Simulation summary

Formula  Space group  Case  Theory  Remark  Result
wz-Al0.67Sc0.33N:Mg,Ti with 2.08% Mg and 2.08% Ti as percentages of all cation sites  -  0 GPa, Al30Sc16TiMgN48 quasirandom supercell, single configuration, one polar domain  r2SCAN  not checked against measurements  second-order elastic constant C11 306 GPa; second-order elastic constant C12 147 GPa; second-order elastic constant C13 131 GPa; second-order elastic constant C33 202 GPa; second-order elastic constant C44 102 GPa
O vacancy near the interface of SiO2 on the polar faces of 4H-SiC  -  0.4 Å into the amorphous SiO2 from interface 2, the C face, (000-1), of 4H-SiC against SiO2, total charge 0, reaction: Si-C + H2 → Si-H + H-C  r2SCAN + transition-state theory with a kT/h prefactor  one path at one site in one model; not checked against measurements  order of magnitude, log10(k/s⁻¹), of the forward rate with zero-point vibrational energy correction at 125 °C 3.0; order of magnitude, log10(k/s⁻¹), of the forward rate with zero-point vibrational energy correction at 400 °C 7.3; log10 of the reverse-reaction rate per second with zero-point vibrational energy correction, 125 °C -19.7; log10 of the reverse-reaction rate per second with zero-point vibrational energy correction, 400 °C -6.1
the reaction Ru(cyclo[CCHCHCHCHCH])* → Ru* + cyclo[CCHCHCHCHCH]* on Ru(10-15)  -  -  harmonic transition-state theory on rev-vdW-DF2  this method missed its lab check on barriers; no saddle, and the path may rise further  log₁₀ of the forward rate constant k_f (s⁻¹) at 200 °C 9.4; log₁₀ of the forward rate constant k_f (s⁻¹) at 300 °C 9.9; log₁₀ of the forward rate constant k_f (s⁻¹) at 400 °C 10.3; log10(k_rev/s⁻¹) at 300 °C, per site at unit coverages 9.3
yttrium aluminum nitride YAl3N4  #8  N-site Si (Si_N), ordered alloy, Wyckoff position 2a, coordinated by 4 Al at an average distance of 2.02 Å  r2SCAN with HSE06 band edges  a lower state may be missing; such peaks were too low in GaN; this method missed its lab check on levels  photoluminescence peak energy for radiative recombination of a valence-band hole with the defect in charge state -1 1.54 eV
hydroxylated α-Al2O3(0001) surface with 15.3 bridging OH groups per nm²  -  C atom (in C5HF6O2, which has no bond to the surface; bonded to 3 F and C; one of 2 alike) of reacted hexafluoroacetylacetone (enol) (split into C5HF6O2 (with no bond to the surface) and H (on O)), adsorbed at a surface density of 0.73 × 10¹⁴ per cm²  HSE06 ΔSCF on r2SCAN+rVV10 geometries  its lab check passed, but had no case like this; other products may be lower  C 1s core ionization energy (relative to the vacuum level of the surface with no adsorbate, calibrated using one experimental peak) 296.78 eV
AsH2AsH⁻ formation by electron attachment to gas-phase As2H4 with loss of a neutral hydrogen atom  -  parent molecule: diarsane  PBE0-D3(BJ)//ωB97X-D3(BJ)  not checked against measurements  thermodynamic threshold energy at 0 K 1.48 eV
I-covered Mo(110) (3.6 I atoms per nm² on the terrace)  -  etch step *MoI3 + *I → MoI4(g) (the Mo is an adatom, and takes I from the terrace), 1.12 nm² supercell  transition-state theory on r2SCAN+rVV10  not checked against measurements; the products lie above the transition state  log10 of the rate coefficient for barrier crossing in s⁻¹ at 25 °C 8.7; log10 of the rate coefficient for barrier crossing in s⁻¹ at 250 °C 10.3; log10 of the rate coefficient for barrier crossing in s⁻¹ at 600 °C 11.2
BI_ads → B_ads + I_ads on the (111) surface of copper  -  -  harmonic transition-state theory on RPBE//rev-vdW-DF2  -  log₁₀ of the forward rate constant k_f (s⁻¹) at 200 °C 1.9; log₁₀ of the forward rate constant k_f (s⁻¹) at 300 °C 3.7; log₁₀ of the forward rate constant k_f (s⁻¹) at 400 °C 5.0; log10(k_rev/s⁻¹) at 300 °C, per site at unit coverages 9.2
ZB indium(III) phosphide  -  In-site Ir (Ir_In), net spin moment: 2 μB for charge 0, 3 μB for charge -1  r2SCAN  the spin is unsure; such values missed their lab check  E(q = 0, R_eq of q = -1) − E(q = 0, R_eq of q = 0) 0.14 eV; HR factor, q = 0, starting at the q = -1 geometry 9.0; ħΩ (charge 0, 0/-1 configuration coordinate) 13 meV; E(q = -1, R_eq of q = 0) − E(q = -1, R_eq of q = -1) 0.14 eV; HR factor, q = -1, starting at the q = 0 geometry 9.1; ħΩ (charge -1, 0/-1 configuration coordinate) 14 meV
gas-phase dissociative ionization e⁻ + tBuSH → tBu + SH⁺ + 2 e⁻  -  parent molecule: tert-butanethiol  r2SCAN-D4//ωB97X-D3(BJ)  not checked against measurements  thermodynamic threshold energy at 0 K 13.11 eV
amorphous InGaZnO4 of low density (4.75 g/cm³)  -  nearest metal to an H on metal at an O vacancy holding two H (charge 0)  r2SCAN  such values missed their lab check; a learned potential made the glass  arithmetic mean of the unsigned ⁶⁷Zn quadrupole couplings C_Q (eQV_zz/h) at 5 such zinc sites 19.6 MHz; smallest absolute ⁶⁷Zn quadrupole coupling constant C_Q among 5 sites occupied by Zn 8.5 MHz; ⁶⁷Zn C_Q magnitude (max of 5 Zn sites) 29.7 MHz; standard deviation (1σ) of the magnitude of the ⁶⁷Zn quadrupolar coupling constant C_Q over 5 Zn sites 8.4 MHz; mean absolute ⁷¹Ga quadrupolar coupling constant C_Q over 6 sites where that atom is Ga 23.4 MHz; smallest absolute ⁷¹Ga NQCC (C_Q) across 6 sites where that atom is Ga 10.6 MHz
SiO2(101) surface (α-cristobalite) bearing 4.9 OH/nm² as single silanols  -  reaction O-H* + Mo(NMe2)4 → O-Mo(NMe2)3* + HNMe2 (first ligand exchange), 1.63 nm² supercell  rev-vdW-DF2//r2SCAN+rVV10  not checked against measurements; a structure isn't fully relaxed  energy of reaction between isolated reactants and isolated products -0.49 eV
CH3CHO adsorbed on Si-terminated CoSi2(111)  -  -  r2SCAN+rVV10//rev-vdW-DF2  the same calculation in rev-vdW-DF2 missed its lab check on binding energies  harmonic Gibbs free energy of adsorption at 10 Pa and 200 °C 0.10 eV; harmonic Gibbs free energy of adsorption at 10 Pa and 300 °C 0.38 eV; harmonic Gibbs free energy of adsorption at 10 Pa and 400 °C 0.66 eV
gas-phase reaction Al(CH3CH(CH3)O)(CH3)2 + Si(OH)(OSiH3)3 → Al(OSi(OSiH3)3)(CH3)2 + CH3CH(CH3)OH  -  second reactant: a molecular model of a lone silanol; surface modeled: silica  PW6B95-D3(BJ)//ωB97X-D3(BJ)  not checked against measurements; the pair has a much lower bound form, so the molecule may stay on the site instead; the new group bends back onto the metal, which a surface may not allow  enthalpy change of the reaction at 298 K -40.7 kJ/mol
substitutional N on the O site plus added H near the a-SiO2/a-InGaZnO4 heterointerface (interface model 2)  -  a-InGaZnO4 side of interface 1, d = 1.5 Å  HISS  one site in one model; a metastable level in HSE06; the passivant doesn't stay bonded at the defect; a nearby site is lower; a lower state of another sort isn't counted; includes a wider rearrangement of the stack; an unsure charge correction; its depth differs with its charge; the same calculation in HSE06 missed its lab check  E_t − E_v (+4/+3), a-InGaZnO4 1.95 eV
molybdenum disilicide  #139  Mo-site Cu (Cu_Mo), chemical potentials bounded by the elemental phases or spontaneous vacancy formation, competing compounds not considered  PBEsol on r2SCAN geometries  not checked against measurements; may not be converged with the cell's size  heat of solution of bulk copper at the Mo-rich limit 3.20 eV; heat of solution of bulk copper at the Si-rich limit 1.40 eV
K + I system (two neutral atoms in free space)  -  zero of energy at infinitely separated atoms, lowest electronic state obtained  scalar-relativistic PBE0  not checked against measurements  interatomic potential energy U(r) at r = 0.25 Å 10354.9 eV; interatomic potential energy U(r) at r = 0.3 Å 6791.2 eV; interatomic potential energy U(r) at r = 0.35 Å 4582.0 eV; interatomic potential energy U(r) at r = 0.4 Å 3222.3 eV; interatomic potential energy U(r) at r = 0.45 Å 2349.0 eV; interatomic potential energy U(r) at r = 0.5 Å 1765.6 eV
hydroxylated monoclinic HfO2(-111) with terminal and bridging OH densities of 2.3 and 2.3 nm⁻² respectively  -  band of the rock of CH3 bonded to N (the 2nd highest in wavenumber of 3 such; one mode per cell) at the reacting site after the step O-H* + SiMe2(NMe2)2 → O-SiMe2(NMe2)* + HNMe2, 1.3 nm² surface cell  rev-vdW-DF2  such values missed their lab check in r2SCAN+rVV10; the product may have lower forms  harmonic vibrational wavenumber ν̃ 1148 cm⁻¹
wurtzite BeO  P63mc  averaged over directions  r2SCAN + Boltzmann transport (3- and 4-phonon scattering)  not checked against measurements  κ_ph at 300 K for monoisotopic material 362 W/m·K
amorphous indium gallium zinc oxide with an atomic ratio of In:Ga:Zn = 4:1:1  -  O atom (bonded to 3 In at 2.09 to 2.16 Å), pristine structure from quench run 1  HSE06 on r2SCAN geometries  such values missed their lab check; a learned potential made the glass  ¹⁷O NMR quadrupolar coupling parameter C_Q 2.79 MHz
Al substituting for Ti at the 180° domain wall on (100) in tetragonal BaTiO3  -  strained to match SrTiO3 in a and b, defect carrying charge -1 at (0.5, 0.5, 0.5) in units of the non-polar parent's lattice vectors, sheet density of one defect per 65 Å² of wall, wall translated with a flat profile  r2SCAN+rVV10  not checked against measurements  E_b of the pristine domain wall (same wall area) 0.296 eV
beta-gallia  -  Ga interstitial (Ga_i), net spin moment: 1 μB for charge +2, 0 μB for charge +1  r2SCAN  one charge is never the lowest (negative U); the host also self-traps holes; such barriers missed their lab check, and real ones can be far lower  classical thermal barrier for hole capture from the 1D configuration-coordinate model, starting charge state +1 0.55 eV
the gas-phase reaction ZnCl(OEt) → Zn(OEt) + Cl  -  -  ωB97M-V//PBE0-D3(BJ)  -  ΔH_diss(298 K) of the bond 440.1 kJ/mol; reaction Gibbs free energy at 298 K and 1 bar 401 kJ/mol; reaction Gibbs free energy at 500 K and 1 bar 374 kJ/mol; reaction Gibbs free energy at 700 K and 1 bar 346 kJ/mol
the gas-phase dissociative ionization e⁻ + SnH2I → SnH2 + I⁺ + 2 e⁻  -  -  CCSD(T)//ωB97X-D3(BJ)  not checked against measurements  thermodynamic threshold energy at 0 K 11.89 eV